Simulation summary

Sr₃Nb₂O₈ in R3̄m, no. 166 by HSE06 hybrid DFT → formation energy -3.03 eV/atom
BeHgGe₂As₄ in P1, no. 1 by PET-OMAD-S (machine-learned potential) → formation energy -0.03 eV/atom
Ti3In in Cmcm by r2SCAN meta-GGA → formation energy -0.19 eV/atom
Cd₄ScAlO₇ in P6₃/mmc, no. 194 by r2SCAN meta-GGA → formation energy -2.03 eV/atom
AgGaSe₂ in Ibam, no. 72 by r2SCAN+D3(BJ) → formation energy -0.44 eV/atom; vs lab value: AgGaSe2 (I-42d): formation enthalpy = -239.4 kJ/mol, or -0.6203 eV/atom (298 K, EMF)
Pd₂CuGa in P4/mmm, no. 123 by WC → formation energy -0.47 eV/atom
GaAlBAs₂P in P1, no. 1, P1 site ordering, fraction of unlike pairs = 50% by DFT (PBEsol) (remark: doubtful: it relaxed to a cell whose proportions differ from the given one's by over 8%) → formation energy -0.14 eV/atom
cubic BaTiO3 in Pm-3m by HSE06 hybrid DFT (remark: doubtful: it includes the strain energy of another functional's geometry) → formation energy -3.27 eV/atom; vs lab value: BaTiO3 (P4mm): formation enthalpy = -1659.8 kJ/mol (298 K)
MnNiF₆ in R3̄, no. 148 by HSE06 hybrid DFT → formation energy -2.46 eV/atom
Fe₂Se₃ in R3̄, no. 148, magnetic ordering: ferromagnetic by DFT (PBEsol) → formation energy -0.29 eV/atom
Cd3Hg2Se4Te in R3m by PET-OMAD-S+D3(BJ) (machine-learned potential) → formation energy -0.29 eV/atom
CeMnCuGe₂ in I4̄m2, no. 119 by MS-PBEl → formation energy -0.52 eV/atom
Y₂SiMoO₈ in I4̄, no. 82 by DFT (PBEsol) → formation energy -3.02 eV/atom
TaAg in P4/mmm, no. 123 by OFR2 → formation energy 0.36 eV/atom
ErZr₂Ga₄ in I4/mmm, no. 139 by r2SCAN meta-GGA (remark: doubtful: it includes the strain energy of another functional's geometry) → formation energy -0.65 eV/atom
ordered Co₃Al₂.₅Ga₁.₅ in Pm, no. 6, Pm site ordering, fraction of unlike pairs = 50% by r2SCAN meta-GGA → formation energy -0.33 eV/atom